According to PBE+D3, trigonal ordered CdS<sub>0.25</sub>Se<sub>0.5</sub>Te<sub>0.25</sub> in P3m1 (under biaxial strain of -1% in the (0001) plane) (remark: doubtful: the gap is so narrow that the bands may be crossed or inverted) has a calculated direct band gap of 0.031 eV. According to r2SCAN+D3(BJ), zinc-blende AlSb has an E<sub>form</sub> of -0.24 eV per atom. Experimentally, it has a formation enthalpy of -50.4 kJ/mol (298 K).